We ran r²SCAN-L on Sc4Ru3In [P4/mmm, #123] and found that its electronic density of states near the Fermi level (within about 0.4 eV) is 0.528 states/eV per atom.
We ran DFT-HSE06 on the (110) surface of NbRhSb [F-43m] (6.5 Å film) and found that its electronic density of states near the Fermi level (within about 0.2 eV) is 0.202 states/eV per atom, its spin polarisation of the electronic states near the Fermi level is -79.65 % and its largest local magnetic moment (spin contribution) is 0.252 μB.
We ran BEEF-vdW on Sr2Ti2Bi2OF2 [I4/mmm] and found that its electronic density of states near the Fermi level (within about 0.2 eV) is 0.415 states/eV per atom.
We ran HSE03 on V8Mo4Cr [C2/m, #12] and found that its calculated band gap Eg is 0.00 eV.
When a (110) slab of La2PtN2 [I4/mmm, #139] (10.5 Å film) is calculated with r²SCAN+rVV10+SOC, the surface energy per unit area is 1.06 J/m².
We ran DFT-r2SCAN on YFe6Si6 [P6/mmm, #191] and found that its electronic density of states near the Fermi level (within about 0.4 eV) is 0.466 states/eV per atom, its spin polarisation of the electronic states near the Fermi level is -16.81 % and its largest local magnetic moment (spin contribution) is 2.239 μB.
When a neutral Pd vacancy (site 2 of 7) in PtPd14Bi [Amm2] (32-atom cell) is calculated with DFT-PBEsol, the electronic density of states near the Fermi level (within about 0.4 eV) is 1.429 states/eV per atom.
We ran DFT-r2SCAN on Ag3AsSe4 [Pmn21, #31] and found that its bulk modulus B0 is 37 GPa.
When a neutral Co interstitial in UCoGa5 [P4/mmm] (28-atom cell) is calculated with DFT-r2SCAN, the electronic density of states near the Fermi level (within about 0.4 eV) is 0.542 states/eV per atom, the spin polarisation of the electronic states near the Fermi level is 10.83 % and the largest local magnetic moment (spin contribution) is 2.060 μB.
When La incorporated on the Sr sublattice in SrCa2Cu2 [P4/mbm, #127] (1 in 6) is calculated with DFT-PBEsol, the electronic density of states near the Fermi level (within about 0.4 eV) is 0.721 states/eV per atom.
We ran DFT-r2SCAN on a neutral vacancy on the Ga sublattice in GaAl3N2As2 [Pm, #6] (32-atom cell) and found that its electronic density of states near the Fermi level (within about 0.4 eV) is 0.212 states/eV per atom.
When LiScI4 [C2/m] is calculated with DFT (LDA), the calculated maximum gap around the Fermi energy is 1.341 eV and the calculated HOMO-LUMO gap is 1.341 eV.